Calculations on Rb2Ac2PaS6 (No. 12) with r²SCAN+rVV10 yield an absolute value of the spin moment μ_S at the Pa site (SOC included) of 0.83 μ_B and a total spin magnetic moment with spin-orbit coupling of 0.93 μB per formula unit.

Calculations on K4Pu3HfS8 (R-3m) with r²SCAN+rVV10 yield an absolute value of the spin moment μ_S at the Pu site (SOC included) of 4.67 μ_B and a total spin magnetic moment with spin-orbit coupling of 15.53 μB per formula unit.

With r2SCAN, we obtain for K3PuO4(OH)2·2H2O (No. 14) an absolute value of the spin moment μ_S at the Pu site (SOC included) of 0.92 μ_B and a total spin magnetic moment with spin-orbit coupling of 0.94 μB per formula unit.

Calculations on Mn3Cr3Sb2O16 (No. 8) with r²SCAN+U yield an absolute value of the spin moment μ_S at the Mn site (SOC included) of 2.71 μ_B and a total spin magnetic moment with spin-orbit coupling of 17.00 μB per formula unit.

With r2SCAN, we obtain for AcBeUN3 (No. 11) an absolute value of the spin moment μ_S at the U site (SOC included) of 1.21 μ_B.

Calculations on Ti8TaBi2 (C2/m) with r2SCAN yield an absolute value of the spin moment μ_S at the Ta site (SOC included) of 0.15 μ_B.

Calculations on SrMn3I8 (R-3m) with r²SCAN+U+rVV10 yield an absolute value of the spin moment μ_S at the Mn site (SOC included) of 4.65 μ_B.

Calculations on Na3CeSn2Se6 (C2/m) with r²SCAN+rVV10 yield an absolute value of the spin moment μ_S at the Ce site (SOC included) of 0.27 μ_B.

Calculations on MnRhIrPt (No. 47) with r2SCAN yield an absolute value of the spin moment μ_S at the Mn site (SOC included) of 3.76 μ_B.

With r²SCAN+rVV10, we obtain for UP2O6F2 (No. 164) an absolute value of the spin moment μ_S at the U site (SOC included) of 1.57 μ_B.

With r2SCAN, we obtain for Fr2AmTe3O12 (No. 166) an absolute value of the spin moment μ_S at the Am site (SOC included) of 4.40 μ_B.

Calculations on V4CoIr3 (No. 139) with r2SCAN yield an absolute value of the spin moment μ_S at the V site (SOC included) of 0.64 μ_B and an absolute value of the spin moment μ_S at the Co site (SOC included) of 1.20 μ_B.